Computed values

| crystal | space group | case | functional | remark | result | experiment |
|---|---|---|---|---|---|---|
| hexagonal Bi2ScAlO6 | P-6m2, #187 | - | B3LYP | - | calculated direct gap E_g,dir 3.261 eV | - |
| tetragonal BaCaSn2O6 | P4/mmm, #123 | - | r2SCAN meta-GGA | - | ρ 6.251 g/cm^3; mean nearest-neighbour distance 2.194 Å; unit-cell edge length a 4.080 Å; c-axis length 8.153 Å; Ca-site bond length averaged over the 12 nearest neighbours 2.843 Å | - |
| monoclinic LaYLu2O6 | Pm, #6 | -1% uniaxial deformation along [100] | DFT (PBEsol) | - | average electron effective mass 0.60 mₑ | - |
| tetragonal La2Co2AlAs | P4mm, #99 | (001)-plane biaxial strain: +0.5% | DFT (PBE) | - | unit-cell edge length a 4.235 Å; c-axis length 7.075 Å; ρ 6.511 g/cm^3; mean nearest-neighbour distance 2.635 Å; smallest first-neighbour distance of arsenic 2.437 Å; distance from arsenic to the furthest atom in its first coordination sphere 2.437 Å | - |
| Pt2Bi2Te5 | P-3m1 | - | DFT-LDA | doubtful: it includes the strain energy of another functional's geometry | E_f -0.2 eV per atom | - |
| alpha-MgCl2 | R-3m | +2% biaxial strain in the (0001) plane | MS2 | - | calculated VBM–CBM gap 6.1 eV | unstrained MgCl2 (R-3m): band gap = 9.2 eV |
| cubic Pb2NiWO6 (lead nickel tungstate) | Fm-3m, #225 | - | PBE+U | - | unit-cell edge length a 8.056 Å | a = 7.977 Å (cubic perovskite, 298 K, synthesised at high pressure, X-ray powder diffraction) |
| rhombohedral AlGaZnO4 | R3m, #160 | - | DFT (PBE) | - | average electron effective mass 0.25 mₑ | - |
| tetragonal HfZr2TiO8 | P-42m, #111 | - | PBEsol+U | - | calculated direct gap E_g,dir 3.734 eV | - |
| monoclinic GaTaS2Se2 | Pm, #6 | - | DFT (PBEsol) | doubtful: it includes the strain energy of another functional's geometry | E_f -0.7 eV per atom | - |
| rhombohedral BiAlO3 | R-3c, #167 | - | PW91 | - | volume 11 Å³/atom | - |
| orthorhombic TiVGe4 | F222, #22 | +2% uniaxial deformation along [010] | r2SCAN meta-GGA | - | distance from vanadium to the furthest atom in its first coordination sphere 2.900 Å; ⟨ε_⊥⟩ -0.217 % | - |